Simulation summary

Ba2Ag5Sn3 intermetallic (P4mm), (103) slab by r2SCAN+rVV10 -> surface formation energy 0.78 J/m²
Ca8Y intermetallic (I4/mmm), (411) slab by r²SCAN -> surface formation energy 0.54 J/m²